Computed values

1. In$_{3}$P$_{2}$As [No. 115], P-4m2 order with 22% unlike pairs: DFT (r2SCAN) formation energy -0.37 eV per atom
2. VS [No. 62], -1.6% uniaxial strain along [100]: PBEsol+DMFT largest long-lived d-shell local moment in the paramagnetic state 0.443 Bohr magnetons, largest instantaneous d-electron local moment 1.902 Bohr magnetons, m*/m$_{band}$ 1.524